Q: What does r2SCAN meta-GGA give for a randomly substituted solid solution of Lu₂Ru₀.₅Sn₁.₅O₇ [Fd-3m]?
A: The net spin moment ms is 0.00 Bohr magnetons per atom.

Task: estimate the r2SCAN meta-GGA result for LaAu2 [P6/mmm].
Answer: lanthanum electric field gradient (Vzz) 2.97 ×10²¹ V/m², modulus of the lanthanum nuclear quadrupole coupling e²Qq/h 14.8 MHz, frequency of the uppermost La NQR line 3.17 MHz, gold electric field gradient (Vzz) 35.6 ×10²¹ V/m² and quadrupole asymmetry parameter for gold 0.00